Simulation summary

A H_i center in PbSnTe2 (R3m) (under the most favorable growth conditions for the defect) was studied in r2SCAN+rVV10 with HSE06 band edges (remark: further charges may be stable), where its formation energy with Fermi level in mid gap equals 0.96 eV.
Within DFT-r2SCAN, a dilute Bi solute in rock-salt VN (Fm-3m) (remark: it replaces V; with a chemical potential of -1.42 eV for the replaced atom) is found to have a heat of solution from its element of 6.77 eV.